Computed values

Calculations on the step AlH(CH₃)₂I* + Cu* -> AlH(CH₃)I* + Cu(CH₃)* over Al/Cu-terminated θ CuAl₂(101) with harmonic transition-state theory on RPBE//rev-vdW-DF2 (remark: the barrier may be far too high, as the path may not begin at the reactant's lowest pose; only an estimate, as no saddle converged; further bonds break past the saddle) yield a log10 of the backward rate constant in s⁻¹ (300 °C, per site at unit coverages) of 5.5.
Calculations on the reaction Ni(CH2CHCH2)* + H* → Ni* + CH3CHCH2* on Al-terminated NiAl(100) with harmonic transition-state theory on optB88-vdW//rev-vdW-DF2 (remark: the same calculation in rev-vdW-DF2 missed its lab check on barriers) yield a log10 of the backward rate constant in s⁻¹ (300 °C, per site at unit coverages) of 3.5.
With harmonic transition-state theory on r2SCAN+rVV10//rev-vdW-DF2, we obtain for the reaction Ru(PhEt)(chd)* + O* → Ru(cyclo[C(CHCH3)CHCHCHCHCH])(chd)* + OH* on Ru(10-11) (PhEt: ethylbenzene, chd: 1,3-cyclohexadiene) (remark: the same calculation in rev-vdW-DF2 missed its lab check on barriers; an adsorbate's ring lies on the surface, and has nearly left its metal) a log10 of the backward rate constant in s⁻¹ (300 °C, per site at unit coverages) of -29.0.
With harmonic transition-state theory on RPBE//rev-vdW-DF2, we obtain for the decomposition of surface-bound CH₃OH to surface-bound CH₃O and H on Rh(211) with 9.4 coadsorbed CO per nm² (slab cell with a surface area of 1.07 nm²) (remark: the layer rearranges into a higher form than its reference, and a lower one may exist) a log10 of the backward rate constant in s⁻¹ (300 °C, per site at unit coverages) of 8.6.